First-principles data

crystal	symmetry	functional	remark	result
Pd2Au8Ag	C2/m	r2SCAN meta-GGA	-	mean distance from Au to its 12 nearest neighbours 2.890 Å
Ir10CoAu	C2/m	r2SCAN meta-GGA	-	mean distance from Au to its 12 nearest neighbours 2.750 Å; mean distance from Co to its 12 nearest neighbours 2.716 Å
MnPd2Au3Ni6	Pmm2	DFT (PBEsol)	-	mean distance from Au to its 12 nearest neighbours 2.676 Å
Ni5Cu3Au	Imm2	DFT (PBEsol)	-	mean distance from Au to its 12 nearest neighbours 2.578 Å
CuAg4Au3Al	Cm	r2SCAN meta-GGA	-	mean distance from Au to its 12 nearest neighbours 2.880 Å; mean distance from Cu to its 12 nearest neighbours 2.808 Å
MnAg2Au6Cu2	C2/m	DFT (PBEsol)	-	mean distance from Au to its 12 nearest neighbours 2.830 Å; mean distance from Ag to its 12 nearest neighbours 2.801 Å
Pt4Zn3Au	Fmm2	r2SCAN meta-GGA	-	mean distance from Au to its 12 nearest neighbours 2.783 Å
Mg2Pd5Ag3Au2	Cm	r2SCAN meta-GGA	-	mean distance from Au to its 12 nearest neighbours 2.833 Å; mean distance from Ag to its 12 nearest neighbours 2.844 Å
Cr3Pt3Au2	Cmmm	r2SCAN meta-GGA	not the ground state	mean distance from Au to its 12 nearest neighbours 2.813 Å